Y4AsBiSb2 (Cmmm, orthorhombic) was studied in optB88-vdW, where its average DOS within approximately ±0.2 eV of the Fermi level equals 0.147 states/eV per atom.

Cu3SbS4 (P-43m, cubic) (+2.4% uniaxial strain along [111]) was studied in WC, where its average DOS within approximately ±0.2 eV of the Fermi level equals 0.294 states/eV per atom.

Within WC, BaAs3 (C2/m, monoclinic) is found to have an average DOS within approximately ±0.2 eV of the Fermi level of 0.121 states/eV per atom.

Within vdW-DF-cx, Sn2Pb3Si3 (Cmm2, orthorhombic) (-1% biaxial strain in the (001) plane) is found to have an average DOS within approximately ±0.2 eV of the Fermi level of 0.193 states/eV per atom, a strain energy of 1.140 meV per atom and a mean biaxial stress (tension positive) of -0.563 GPa.

rock salt tantalum(IV) carbide was studied in SCAN, where its average DOS within approximately ±0.2 eV of the Fermi level equals 0.300 states/eV per atom and its average Fermi velocity equals 9.956 10⁵ m/s.

Ni4AuSn3 (P4/mmm) (on the lattice of Ni4AuGa3) was studied in HSE12s+SOC, where its average DOS within approximately ±0.2 eV of the Fermi level equals 0.240 states/eV per atom.

WV4C5 (P-6m2, hexagonal) (on the lattice of WMo4C5) was studied in optB86b-vdW, where its average DOS within approximately ±0.2 eV of the Fermi level equals 0.732 states/eV per atom, its degree of spin polarisation around EF equals -16.50 % and its highest spin moment of any atom equals 0.637 μB.

TiTa2W5 (I4/mmm, tetragonal) was studied in mBEEF, where its average DOS within approximately ±0.2 eV of the Fermi level equals 0.758 states/eV per atom.

Ca2Cu2SbAs (P-6m2, hexagonal) was studied in r2SCAN+D3(BJ), where its average DOS within approximately ±0.2 eV of the Fermi level equals 0.127 states/eV per atom.

NbVCo2Sb2 (P-4m2, tetragonal) was studied in optB86b-vdW+SOC, where its average DOS within approximately ±0.2 eV of the Fermi level equals 0.930 states/eV per atom, its highest spin moment of any atom equals 1.739 μB and its maximum absolute site-resolved orbital moment m_orb equals 0.034 μB.

Within DFT (PBEsol), Ti3Zn2In (P4/mmm, tetragonal) is found to have an average DOS within approximately ±0.2 eV of the Fermi level of 1.038 states/eV per atom, a polycrystalline shear modulus in the Voigt-Reuss-Hill approximation of 56.20 GPa, a Young's modulus (Voigt–Reuss–Hill average) of 145.4 GPa, an elastic stiffness c11 of 161.2 GPa, an elastic stiffness c12 of 94.76 GPa and an elastic stiffness c13 of 95.26 GPa.

MgNbCu4 (F-43m, cubic) was studied in PBEsol+SOC, where its average DOS within approximately ±0.2 eV of the Fermi level equals 0.820 states/eV per atom.